Simulation summary

Calculations on an O atom (bonded to 1 In, 1 Ga and 2 Zn; 3.20 Å from the defect) at interstitial H (charge +1; as a hydroxyl; nearest metals Zn at 2.5 Å, Zn at 2.6 Å, In at 2.8 Å, Zn at 2.9 Å and Zn at 3.0 Å) in a-In–Ga–Zn–O with cation ratio In:Ga:Zn = 2:1:2 with LAK on r²SCAN geometries (remark: such values missed their lab check; a learned potential made the glass) yield a ¹⁷O C_Q of 1.44 MHz.